Calculated properties

## ordered Si₀.₇₅Ge₀.₂₅S₂ in I4̄2m
r2SCAN+D3(BJ) results
lattice constant a: 4.784 Å
c-axis length: 22.09 Å
mass per unit volume: 2.715 g cm⁻³
avg. NN distance r_NN: 2.150 Å

## Os₃Pd₄ in C2/m
HSE06 results
DOS near E_F (about ±0.2 eV): 0.706 states/eV per atom